First-principles data

Crystal, Symmetry, Case, Theory, Remark, Result
"Si₃H₈* → SiH₃SiH₂* + SiH₃* on the (111) face of NiSi, Ni/Si-terminated, with 1.3 iPr-amd nm⁻² preadsorbed", -, "1.54 nm² cell, iPr-amd: N,N'-diisopropylacetamidinate", harmonic transition-state theory on r2SCAN+rVV10//rev-vdW-DF2, "the same calculation in rev-vdW-DF2 missed its lab check on clean surfaces' barriers; an adsorbed state may be short-lived; only a state on top of the layer, and a chemisorbed one may have been missed; it may split as it lands; the layer rearranges into a higher form than its reference, and a lower one may exist", log10 of the forward rate coefficient in s⁻¹ at 200 °C 9.9; log10 of the forward rate coefficient in s⁻¹ at 300 °C 10.1; log10 of the forward rate coefficient in s⁻¹ at 400 °C 10.2
interstitial H in amorphous In-Mg oxide (In:Mg = 5:1), -, "Fermi level at the conduction band minimum, against ½H2", HSE06 (relaxed in HSE06), a learned potential made the glass; not checked against measurements, "spread (σ) between samples of the formation energy at the lowest-energy site, charge state +1 0.18 eV; sample-to-sample spread (1σ) in the formation energy at the most stable site for charge -1, taking only the hydride form for charge -1 0.13 eV"
β-Ga2O3, C2/m, "Au on Ga's site, charge +1, spin 1/2, on the Ga site with 6 O at a mean 2.00 Å, about C1 symmetry, nucleus: O with 2 Ga at 1.87 to 2.00 Å and 1 Au at 2.00 Å, 2.0 Å from the atom with the most spin", PBEsol on HSE06 geometries, -, "isotropic hyperfine interaction with the oxygen-17 nucleus -12.3 MHz; axial component of the ¹⁷O hyperfine tensor, (A∥ − A_iso)/2 -5.67 MHz; atomic spin population (Voronoi partitioning) 0.032 electrons"
Ge occupying a Cu site at the coincidence-site-lattice Σ5 (310)[001] symmetric tilt boundary in θ-CuAl₂, -, "energetically preferred site, 0.91 nm² of boundary area per solute atom", DFT-r2SCAN, -, shortest Ge-Cu distance from the solute 2.33 Å; shortest Ge-Al distance from the solute 2.55 Å; V_Vor(Ge solute) 14.4 Å^3